Formula, Space group, System, Functional, Energy quantum of the softest of the three localised hydrogen vibrations with the host held fixed [meV], Energy quantum of the second-highest of the three localised hydrogen vibrations with the host held fixed [meV], Highest of the three localised-mode energies of hydrogen (frozen host) [meV]
TaSi2, P6222, "H trapped at a vacancy of Ta, H next to 2 Si and 1 Ta", r2SCAN, 90, 102, 175
HfB2, P6/mmm, "H trapped at a vacancy of B, H next to 1 B", r2SCAN, 40, 89, 240